Computed values

crystal	space group	case	functional	remark	minimum N-Ga bond distance at the defect in the 64-site cell with one k-point [angstrom]
zinc blende GaAs	F-43m, no. 216	complex of a N-for-As substitution and a vacant As site (NAs–VAs), q = +1, point group C1	PBEsol at r²SCAN's lattice	the cell may be too small	1.967